## Ti on Si's site with added H near the interface of nitrided SiO2 on the polar faces of 4H-SiC, 3.1 Å into the 4H-SiC from interface 1, the Si face, (0001), of 4H-SiC against nitrided SiO2
r2SCAN results
remark: one site in one model; shallow levels aren't counted; its depth differs with its charge
thermodynamically stable charge state with EF at the 4H-SiC valence band maximum: 1 e
stable defect charge in the n-type limit (EF = E_CBM) of 4H-SiC: -1 e